DFT results

We ran rev-vdW-DF2 on Si2Cl6 adsorbed on Si-terminated NbSi2(10-12) precovered with 13.7 F per nm² (1.53 nm² cell) (remark: the surface itself rearranges; may include a further rebuilding of the surface) and found that its longest chlorine-silicon bond length in the adsorbate is 2.06 Å and its internal Si-Si bond length of the adsorbate is 2.35 Å.